gaseous ZnCl(OH), name: chloro(hydroxo)zinc; binary-encounter-Bethe (BEB) theory on G0W0 levels//ωB97X-D3(BJ) (remark: not checked against measurements); electron-impact ionization rate constant (Maxwellian EEDF, Te = 2 eV): 1.2e-16 m³/s; electron-impact ionization rate constant (Maxwellian EEDF, Te = 3 eV): 1.2e-15 m³/s; electron-impact ionization rate constant (Maxwellian EEDF, Te = 5 eV): 9e-15 m³/s; electron-impact ionization rate constant (Maxwellian EEDF, Te = 10 eV): 5.1e-14 m³/s
gaseous Cr(PF3), name: (trifluorophosphine)chromium; binary-encounter-Bethe (BEB) theory on G0W0 levels//ωB97X-D3(BJ) (remark: not checked against measurements); electron-impact ionization rate constant (Maxwellian EEDF, Te = 2 eV): 1.6e-15 m³/s; electron-impact ionization rate constant (Maxwellian EEDF, Te = 3 eV): 6.6e-15 m³/s; electron-impact ionization rate constant (Maxwellian EEDF, Te = 5 eV): 2.5e-14 m³/s; electron-impact ionization rate constant (Maxwellian EEDF, Te = 10 eV): 9e-14 m³/s